First-principles data

According to r²SCAN+SOC, n-type carriers in HNa in Fm-3m has a thermopower S with 1e+18 carriers/cm³ at 900 K of -691 μV/K, a thermopower S with 1e+19 carriers/cm³ at 900 K of -493 μV/K, a thermopower S with 1e+20 carriers/cm³ at 900 K of -297 μV/K and a thermopower S with 1e+21 carriers/cm³ at 900 K of -123 μV/K.
According to HSE06+SOC, AsLiSr in Pnma has a Seebeck coefficient at zero doping and T = 900 K of -63 μV/K.
At the r²SCAN and r²SCAN+rVV10 level, AsGaSiTe in P3m1 shows a max. polar LO freq. of 437 cm^-1.
According to HSE06+SOC, AgIn2SbTe2 in Cmc21 has a Seebeck coefficient Sc of the undoped material at 300 K of -240 μV/K, a Seebeck coefficient Sc of the undoped material at 600 K of -144 μV/K and a Seebeck coefficient Sc of the undoped material at 900 K of -102 μV/K.
According to r²SCAN+SOC, n-type carriers in AlGa2InS6 in C2/c has a maximum power factor divided by relaxation time at 300 K of 7.7 ×10¹⁰ W/(m K² s), a maximum power factor divided by relaxation time at 600 K of 24 ×10¹⁰ W/(m K² s) and a maximum power factor divided by relaxation time at 900 K of 38 ×10¹⁰ W/(m K² s).
At the r²SCAN+U level, O8Sr2V3 in C2/m shows a minimum V–O interatomic distance of 1.84 Å and a minimum Sr–O interatomic distance of 2.43 Å.
At the r2SCAN meta-GGA level, BaSr2In6O12 in P-6 (at 300 K) shows a κL along a in a single 100 nm grain of 2.1 W/m·K, an intragranular κ_lat along the b axis (grain size 100 nm) of 2.1 W/m·K and an intragrain lattice thermal conductivity along c for a grain size of 100 nm of 6.1 W/m·K.
At the r²SCAN+rVV10 and r²SCAN level, Ga2Te2S in Imm2 (remark: signs depend on the cell's orientation) shows a piezoelectric polarisation per unit strain, e15 of 0.20 C/m2, a piezoelectric polarisation per unit strain, e24 of 0.32 C/m2, a piezoelectric polarisation per unit strain, e31 of 0.13 C/m2, a piezoelectric polarisation per unit strain, e32 of 0.02 C/m2 and a piezoelectric polarisation per unit strain, e33 of 0.14 C/m2.
According to r2SCAN meta-GGA, AgSi2BO6 in C2/c has a minimum B–O interatomic distance of 1.45 Å, a minimum Si–O interatomic distance of 1.61 Å and a minimum Ag–O interatomic distance of 2.21 Å.
According to r²SCAN+SOC, P2W in Cmc21 (remark: The undoped crystal's own electrons and holes change the coefficient by 10 μV/K or more up to 10²¹ per cm³ at 300 K, up to 10²¹ at 600 K and up to 10²¹ at 900 K, and the second set's often at heavier doping and lower temperature too. Those values hang on the overlap, and on giving electrons and holes the same relaxation time. r2SCAN can close a real gap. HSE06 gives these bands no gap) has a 300 K intrinsic carrier concentration of 1.4e+21 cm⁻³, a 600 K intrinsic carrier concentration of 1.4e+21 cm⁻³ and a 900 K intrinsic carrier concentration of 1.5e+21 cm⁻³.
According to r²SCAN+SOC, n-type carriers in Bi14Mo5O36 in C2 (remark: The electrons are so heavy that they may hop rather than move in bands, which the calculation assumes) has a thermopower S with 1e+18 carriers/cm³ at 600 K of -712 μV/K, a thermopower S with 1e+19 carriers/cm³ at 600 K of -513 μV/K, a thermopower S with 1e+20 carriers/cm³ at 600 K of -316 μV/K and a thermopower S with 1e+21 carriers/cm³ at 600 K of -120 μV/K.
At the r2SCAN meta-GGA level, CrN2Sc in R-3m (T = 300 K) shows a cubic-to-harmonic force ratio in percent at classical thermal displacements of 11, a % of heat-carrying phonon scattering from 4ph processes of 4 and a 100 × κC/(κP + κC) of 0.00.